Calculated properties

rhombohedral CdCl8Sr3 (#166); HSE06; calculated bandgap energy: 4.3 eV
tetragonal F2Ge (#82); r2SCAN+rVV10; magnetic moment: 0.0 μ_B/atom
trigonal GeO7STe (#143); HSE06; calculated minimum direct energy gap: 5.32 eV
hexagonal EuLiSb (#187); r²SCAN; largest local moment: 6.90 μ_B; J_s: 1.00 T; spin polarization ratio at the Fermi energy (absolute value): 100 %; energy change from FM to the most stable non-FM ordering: 5 meV per magnetic atom
hexagonal Al3MoZr2 (#194); r²SCAN; volume per atom: 18 Å³/atom
orthorhombic BeCN2 (#33); r²SCAN; volume per atom: 6 Å³/atom
tetragonal BaCd4Pt2 (#136); r²SCAN; E_f: -0.5 eV/atom
hexagonal InO2Tl (#194); r²SCAN; volume per atom: 15 Å³/atom